formula; symmetry; method; remark; result
hexagonal FeTe; P63/mmc; PBEsol; without LO-TO splitting; maximum zone-center phonon frequency (no LO-TO splitting) 208 cm^-1
antiperovskite Mg3NBi; -; PBEsol; -; "min. optical phonon freq. at Γ (imag. as negative) 139.5 cm^-1; birefringence Δn (ne − no) 0.000"
SnGe6Pb; R3m; r²SCAN; -; computed electronic band gap 0.00 eV
NbRuAs; F-43m, no. 216; r²SCAN; -; "D_calc 8.532 g/cm3; mean NN distance 2.571 Å; lattice parameter a 5.938 Å; Nb-site bond length averaged over the 4 nearest neighbours 2.571 Å"